Computed values

Task: estimate the PBEsol ΔSCF on r2SCAN+rVV10 geometries result for a surface Hf atom (bonded to 6 O, and to O of the adsorbate; 1.1 Å below the adsorbate-free surface's top heavy atom; one of 3 alike) beside intact adsorbed W(CO)6 on bare monoclinic HfO2(-111) (coverage 0.76 per nm²) (remark: its lab check passed, but had no case like this; its calibration, in a metal, may not carry over; less sure for a transition metal in a compound).
Answer: core-level Hf 4f7/2 binding energy (from the vacuum level of the adsorbate-free surface, calibrated to one measured line) 21.40 eV

Q: What does rev-vdW-DF2 give for HCHO* → CH₂* + O* on Ru(0001) precovered with 1.3 dmbd nm⁻² (1.59 nm² cell, dmbd: 2,3-dimethylbutadiene) (remark: this method missed its lab check on clean surfaces' barriers)?
A: The activation barrier from the adsorbed reactant is 0.91 eV and the reverse activation barrier from the separately adsorbed products is 2.02 eV.

Task: estimate the r2SCAN meta-GGA result for Si on Ta's site in amorphous Ir45Ta55 (mean over sites) (remark: not checked against measurements; a learned potential made the glass; only 2 sites gave a value).
Answer: substitution energy (against bulk Si and bulk Ta) -0.69 eV

Task: estimate the optB86b-vdW on r2SCAN geometries result for Sb diffusion by exchange with a vacancy in pentatitanium trisilicide (Ti₅Si₃) (space group P6₃/mcm) (starting from Sb on Ti's site and a vacancy of Ti, whose lowest pair has Sb moved to Si's site, rich limits set by the pure elements or spontaneous vacancies, ignoring other compounds) (remark: the same calculation in r2SCAN missed its lab check; an upper bound; diffusion in real samples may be far faster).
Answer: activation energy of diffusion with equilibrium vacancies (Ti-rich) 4.73 eV and activation energy of diffusion with equilibrium vacancies (Si-rich) 3.49 eV